Computed values

## low-density a-InGaZnO4 (ρ = 5.24 g/cm³), In atom (bonded to 6 O; 3.76 Å from the defect) at interstitial H (charge -1; as H on metal; nearest metals In at 1.8 Å, In at 1.9 Å, Zn at 2.8 Å, Zn at 3.0 Å and Zn at 3.3 Å)
HSE06 on r2SCAN geometries results
remark: such values missed their lab check, which had only other elements; a learned potential made the glass; usually not the lowest form at this charge; includes a lasting rearrangement of the glass; the sign means little, as η is near 1
C_Q(¹¹⁵In): -127 MHz